Computed values

PBE gives Sc2InAlN4 [P2/m] (-3% biaxial strain in the (010) plane) a lattice parameter a of 5.241 Å, a b-axis lattice constant of 3.244 Å, a lattice parameter c of 5.354 Å, a density of 5.571 g/cm3, an average nearest-neighbor distance of 2.129 Å and a shortest N–X distance (X in the first shell) of 2.062 Å.
PBE predicts that LaNdBi2 [R-3m, rhombohedral] has a lattice parameter a of 4.662 Å, a lattice parameter c of 23.09 Å, a density of 8.037 g/cm3, an average nearest-neighbor distance of 3.301 Å, a shortest La–X distance (X in the first shell) of 3.325 Å and a distance from lanthanum to the furthest atom in its first coordination sphere of 3.325 Å.
r2SCAN predicts that ZrSi3C2Ge2 [Cmm2, orthorhombic] (pressure: 5 GPa) has a lattice parameter a of 6.093 Å, a b-axis lattice constant of 7.420 Å, a lattice parameter c of 5.509 Å, a density of 4.597 g/cm3, an average nearest-neighbor distance of 2.038 Å and an average distance from the Zr site to its 4 nearest neighbors of 2.419 Å.
PBE gives Cu2InGaO4 [P-3m1] (+1.2% biaxial strain in the (0001) plane) a lattice parameter a of 3.225 Å, a lattice parameter c of 11.57 Å, a density of 5.985 g/cm3, an average nearest-neighbor distance of 1.924 Å, a shortest Ga–X distance (X in the first shell) of 2.089 Å and a distance from gallium to the furthest atom in its first coordination sphere of 2.089 Å.
r2SCAN gives LaB6 [Pm-3m, cubic] a lattice parameter a of 4.152 Å, a density of 4.727 g/cm3 and an average nearest-neighbor distance of 1.859 Å. When it is measured, a = 4.157 Å (CaB6 type) and the density is 4.72 g/cm³ (cubic, CsCl type).
rev-vdW-DF2 predicts that NbWTe4 [P-6m2, hexagonal] (+0.5% uniaxial deformation along [1-100]) has a lattice parameter a of 3.613 Å, a lattice parameter c of 13.87 Å, a density of 8.361 g/cm3, an average nearest-neighbor distance of 2.770 Å, a shortest Nb–X distance (X in the first shell) of 2.793 Å and a distance from niobium to the furthest atom in its first coordination sphere of 2.796 Å.
LDA predicts that Cs2LiSbBr6 [P4/mmm, tetragonal] has a lattice parameter a of 5.421 Å, a lattice parameter c of 10.92 Å, a density of 4.525 g/cm3 and an average nearest-neighbor distance of 2.868 Å.
PBEsol predicts that Cu2ZnSnSe4 [I-42m, tetragonal] (ε_biax = -0.8% in the (001) plane) has a lattice parameter a of 5.620 Å, a lattice parameter c of 11.45 Å, a density of 5.761 g/cm3, an average nearest-neighbor distance of 2.417 Å, a shortest Zn–X distance (X in the first shell) of 2.453 Å and a distance from zinc to the furthest atom in its first coordination sphere of 2.453 Å. Measurements on unstrained Cu2ZnSnSe4 (stannite, I-42m) find a = 5.681, c = 11.34 Å (300 K) and a density of 5.67 g/cm³ (298 K).
PBEsol gives Ni2PtCuAl2 [P-4m2, tetragonal] (pressure: 20 GPa) a lattice parameter a of 3.893 Å, a lattice parameter c of 5.292 Å, a density of 8.905 g/cm3, an average nearest-neighbor distance of 2.312 Å, a shortest Pt–X distance (X in the first shell) of 2.397 Å and a distance from platinum to the furthest atom in its first coordination sphere of 2.646 Å.
PBEsol gives Hf3Ta2 [P3m1, trigonal] a lattice parameter a of 3.039 Å, a lattice parameter c of 25.10 Å, a density of 14.85 g/cm3 and an average nearest-neighbor distance of 3.029 Å.
PBEsol predicts that CsFe2SiAs [I4mm, tetragonal] (ε_biax = +0.5% in the (001) plane) has a lattice parameter a of 3.687 Å, a lattice parameter c of 15.36 Å, a density of 5.528 g/cm3, an average nearest-neighbor distance of 2.542 Å, a shortest Cs–X distance (X in the first shell) of 3.559 Å and a distance from cesium to the furthest atom in its first coordination sphere of 3.687 Å.
PBEsol gives 413 MAX phase Ti4AlN3 (ε_biax = +1% in the (0001) plane) a lattice parameter a of 2.994 Å, a lattice parameter c of 23.12 Å, a density of 4.821 g/cm3, an average nearest-neighbor distance of 2.173 Å, a shortest Al–X distance (X in the first shell) of 2.817 Å and a distance from aluminum to the furthest atom in its first coordination sphere of 2.994 Å. Measurements on unstrained Ti4AlN3 (413 MAX phase, P63/mmc) find a density of 4.7 g/cm³. Measurements on unstrained Ti4AlN3 (P63/mmc) find a = 2.99, c = 23.37 Å.
PBE+D3(BJ) gives hexagonal GaS (ε_biax = -0.8% in the (0001) plane) a lattice parameter a of 3.560 Å, a lattice parameter c of 15.45 Å, a density of 3.987 g/cm3, an average nearest-neighbor distance of 2.333 Å, a shortest S–X distance (X in the first shell) of 2.333 Å and a distance from sulfur to the furthest atom in its first coordination sphere of 2.333 Å. When unstrained GaS (GaS type, P63/mmc) is measured, a = 3.586 Å. When unstrained GaS (hexagonal, P63/mmc) is measured, the density is 3.75 g/cm³.
PBEsol gives ordered PtSe1.75Te0.25 [Cm, monoclinic] a lattice parameter a of 9.802 Å, a b-axis lattice constant of 7.594 Å, a lattice parameter c of 8.183 Å, a density of 9.914 g/cm3, an average nearest-neighbor distance of 2.529 Å and a lattice parameter β (conventional cell) of 126.5 °.
PBE predicts that MnFeCo2Pt2Ni2 [P4/mmm] (+2.4% biaxial strain in the (001) plane) has a lattice parameter a of 3.867 Å, a lattice parameter c of 13.67 Å, a density of 11.97 g/cm3, an average nearest-neighbor distance of 2.519 Å, a shortest Mn–X distance (X in the first shell) of 2.528 Å and a distance from manganese to the furthest atom in its first coordination sphere of 2.734 Å.
PBE predicts that CoIr2NiSi4 [Pm, monoclinic] (pressure: 8 GPa) has a lattice parameter a of 5.263 Å, a b-axis lattice constant of 3.255 Å, a lattice parameter c of 6.027 Å, a density of 9.880 g/cm3, an average nearest-neighbor distance of 2.326 Å and a shortest Si–X distance (X in the first shell) of 2.289 Å.